WPtCu intermetallic in P4/nmm; PET-OMat-S (machine-learned potential); lowest optical phonon at the zone centre (negative if imaginary) 43.84 cm⁻¹
ordered La4Si0.5Ge2.5 in I-4, neutral interstitial N (N_i), pure-element reservoirs, 28-atom supercell; PET-OMat-S (machine-learned potential); defect formation energy -1.42 eV